{"formula": "Cr₂InLuO₈", "sg": "P3̄m1", "xc": "PBEsol", "remark": "doubtful: the pseudopotential, basis or grid may have caused an error", "bulk modulus B_0 [GPa]": 39}
{"formula": "ordered Cd₀.₅Zn₀.₅S", "sg": "P4̄m2", "xc": "PBEsol", "static dielectric constant ε_0": 10}
{"formula": "Nb₂Mg₂SrO₈", "sg": "R3m", "xc": "r2SCAN", "formation energy per atom [eV atom⁻¹]": -2.8}
{"formula": "HfSe₂", "sg": "R3̄m", "xc": "PET-OMat-S+D3(BJ) (machine-learned potential)", "volume per atom [Å^3/atom]": 25}
{"formula": "CH₈N₄O₄S", "sg": "P1̄", "case": "at 2 GPa", "xc": "optB88-vdW", "theoretical electronic band gap [eV]": 5.2}
{"formula": "Ca₄PS₂Cl", "sg": "I4/mmm", "xc": "PBEsol", "Debye temperature from elastic constants [K]": 429.3}
{"formula": "ordered Sn₀.₅₆₂₅Si₀.₄₃₇₅", "sg": "P3m1", "case": "-0.75% biaxial strain in the (0001) plane", "xc": "HSE06", "DOS near E_F (about ±0.4 eV) [states/eV per atom]": 0.113}
{"formula": "Ir₄FeCr₄", "sg": "Imm2", "xc": "MACE-MPA-0 (machine-learned potential)", "volume per atom [Å^3/atom]": 13}
{"formula": "ordered Sc₀.₅In₀.₂₅Ga₀.₂₅N", "sg": "Ima2", "case": "at 2.5 GPa", "xc": "HSE06", "maximum distance from Ga to its first-shell neighbors [Å]": 2.014, "ΔV/V_0 [%]": -1.561}
{"formula": "CsKSnF6", "sg": "P312", "xc": "PBEsol0", "theoretical electronic band gap [eV]": 8.5}
{"formula": "Ca₃PClBr₂", "sg": "P4/mmm", "case": "on the lattice of Ca3AsClBr2", "xc": "r2SCAN", "hole effective mass (harmonic mean over directions) [m_0]": 0.479}
{"formula": "TaCo4Cu", "sg": "F-43m", "case": "+4.5% biaxial strain in the (001) plane", "xc": "r2SCAN", "DOS near E_F (about ±0.2 eV) [states/eV per atom]": 0.929, "spin polarization around the Fermi energy [%]": -50.59, "largest atomic spin magnetic moment [Bohr magnetons]": 1.600}
{"formula": "Pt₄GeTe₅", "sg": "R3̄m", "case": "+2.4% biaxial strain in the (11-20) plane, other dimensions held", "xc": "r2SCAN", "mean NN distance [Å]": 2.804, "minimum distance from Te to its nearest neighbors [Å]": 2.763, "maximum distance from Te to its first-shell neighbors [Å]": 3.021}
{"formula": "SnIr₂Cr", "sg": "Fm3̄m", "xc": "PBEsol", "volume per atom [Å^3/atom]": 15}
{"formula": "Ta₂HfC", "sg": "Cmmm", "xc": "r2SCAN", "DOS near E_F (about ±0.2 eV) [states/eV per atom]": 0.492, "mean magnitude of the group velocity on the Fermi surface [10⁵ m/s]": 4.348}
{"formula": "PtRb₂F₆", "sg": "P3̄m1", "xc": "PBEsol", "volume per atom [Å^3/atom]": 16}
{"formula": "ordered Sn₀.₂₅Ge₀.₂₅Si₀.₅O₂", "sg": "Pm", "xc": "PBEsol", "hole effective mass (harmonic mean over directions) [m_0]": 1.371}
{"formula": "PtSn₃S₂Se₆", "sg": "P2/m", "xc": "MACE-MPA-0+D3(BJ) (machine-learned potential)", "modulus of rigidity (Hill average) [GPa]": 21.44, "E_Hill [GPa]": 54.53, "ν_VRH": 0.272}
{"formula": "A15 PtNb₃", "sg": "Pm3̄n", "case": "-1% biaxial strain in the (110) plane", "xc": "r2SCAN", "DOS near E_F (about ±0.2 eV) [states/eV per atom]": 1.253, "strain-induced change in total energy [meV per atom]": 3.575, "average in-plane stress (σ_xx + σ_yy)/2 (tensile > 0) [GPa]": -3.474}
{"formula": "chalcopyrite-type ZnSiP₂", "xc": "r²SCAN50", "theoretical direct band gap [eV]": 4.101, "measured": "smallest direct gap 2.96 eV (chalcopyrite, 298 K, at Gamma)"}
{"formula": "Y₂C₃N₆", "sg": "C2/m", "case": "+2.4% biaxial strain in the (001) plane", "xc": "PBEsol", "theoretical direct band gap [eV]": 2.596}
{"formula": "SnHf₂S₅Se", "sg": "P3m1", "case": "+3% biaxial strain in the (0001) plane", "xc": "HSE06+D3", "volume per atom [Å^3/atom]": 24}
{"formula": "C₆H₈N₂O₂", "sg": "P2₁/c", "xc": "r²SCAN+D3(BJ)", "theoretical electronic band gap [eV]": 2.4}
{"formula": "GaLaH₄F₂", "sg": "I4/mmm", "xc": "PBEsol", "remark": "doubtful", "mean NN distance [Å]": 1.851, "unit cell dimension a [Å]": 5.636}
{"formula": "KBeP", "sg": "P63/mmc", "xc": "r2SCAN", "electron effective mass [m_0]": 0.44}
{"formula": "GaB₃NPAs₂", "sg": "Cm", "xc": "LAK", "formation energy per atom [eV atom⁻¹]": 0.0}
{"formula": "Ni₅V", "sg": "Cmmm", "case": "+3% uniaxial strain along [001]", "xc": "SevenNet-0 (machine-learned potential)", "volume per atom [Å^3/atom]": 11}
{"formula": "ZnAuAg₃", "sg": "C2/c", "xc": "PET-OMat-S (machine-learned potential)", "modulus of rigidity (Hill average) [GPa]": 16.76, "E_Hill [GPa]": 47.45, "ν_VRH": 0.416, "aggregate compressional wave velocity V_P [km/s]": 3.209, "polycrystalline shear wave velocity [km/s]": 1.219, "Debye temperature from elastic constants [K]": 159.3}
{"formula": "Al₄CuPt₂", "sg": "I4/mmm", "xc": "r2SCAN", "volume per atom [Å^3/atom]": 15}
{"formula": "NiPt₂Ta", "sg": "Pmmn", "xc": "HSE06", "theoretical electronic band gap [eV]": 0.0}
{"formula": "Co₆PtMo", "sg": "P4/mmm", "xc": "PBEsol", "volume per atom [Å^3/atom]": 11}
{"formula": "ZnCu₂GeS₄", "sg": "Ama2", "case": "-0.75% biaxial strain in the (100) plane", "xc": "r2SCAN", "volume per atom [Å^3/atom]": 19}